Calculated properties

crystal	symmetry	system	method	average electron effective mass [mₑ]
ScBiO4	Cmmm, #65	-	r²SCAN	0.25
C4H6N2Se3	P2_1/c, #14	at the lattice parameters of C4H6N2S3	LDA	1.84
PdGeS2Se	C2/m	-0.75% biaxial strain in the (010) plane	rev-vdW-DF2	0.34
GeH3Cl (chlorogermane)	Cmc2_1, #36	1 GPa	GLLB-SC	0.60